Calculated properties

When F at the symmetric tilt GB in hcp Ru with boundary plane (20-21) and tilt axis [1-210] (areal solute density 1.39 atoms/nm²) is calculated with RPBE (remark: the same calculation in r2SCAN missed its lab check), the ΔE_seg of the lowest-energy segregation site vs. the most stable bulk Ru site (negative = favourable) is -1.53 eV.